First-principles data

1. SnMgTiTe4 [R3m], nanosheet, 1 layer: rVV10 (remark: doubtful) work function 5.00 eV
2. PdNiGeSi [Pmm2], (110) surface plane, 4.6 Å film: DFT (PBE) average DOS within approximately ±0.2 eV of the Fermi level 0.311 states/eV per atom
3. Cu7AgCd4 [Amm2]: DFT (PBE) average volume per atom 15.6 Å3/atom
4. FePtNi [P3m1], (11-20) surface, 6.6 Å film: DFT (PBEsol) mean distance to the closest neighbouring atom 2.427 Å, separation of the film's two opposite outermost atomic planes 5.288 Å, shortest nearest-neighbor distance 2.341 Å